First-principles data

Crystal & Symmetry & Theory & Mean distance from the Zn site to its 12 nearest neighbours [Å] \\
\hline
In5Zn & C2/m & DFT-PBEsol & 3.222 \\